Calculations on Fe14Cu3Al10Si in Pmm2 with r2SCAN yield a bulk modulus of 140 GPa.
Calculations on ZnAl2SiAs4 in I-4 with HSE06 yield a magnetization M of 0.00 μB per atom.
Calculations on Ba6PbCo2W3O18 in P-3m1 with r2SCAN yield a G-modulus of 48 GPa and a Young's modulus of elasticity of 128 GPa.
Calculations on Pt2Si3 in Pnma with r2SCAN yield a mean surface energy of the equilibrium morphology of 1.41 J/m2, an area fraction of the dominant facet family in the Wulff shape of 23 %, a flatness of the Wulff construction of 1.1, a particle elongation (Gibbs–Wulff construction) of 1.05, a Wulff crystal sphericity of 0.95 and a formation energy at a particle size of 5 nm of -0.360 eV/atom.
With r²SCAN+rVV10, we obtain for ZnGaAlTeSe3 in P1 a bulk modulus of 45 GPa.
With r2SCAN, we obtain for the NaAg2Te2 (10-11) surface in P-3m1 a vacuum work function of 5.33 eV.
Calculations on the Mn2AlC (10-10) surface in P6_3/mmc with r2SCAN yield a vacuum work function of 4.44 eV.
With r2SCAN, we obtain for InNb6Te3Se5 in P-6 a magnetization M of 0.00 μB per atom.
With r2SCAN, we obtain for EuThSe2 in R-3m an atomic volume of 26.9 Å^3/atom.
With B3LYP, we obtain for Bi7AlSi8O28 in C2 a magnetization M of 0.00 μB per atom.
Calculations on HfTiGe2SbTe in P4/nmm with r²SCAN+rVV10 yield a calculated bandgap energy of 0.00 eV.
With r²SCAN+rVV10, we obtain for SnTaS2 in P6_3/mmc a G-modulus of 33 GPa and a Young's modulus of elasticity of 89 GPa.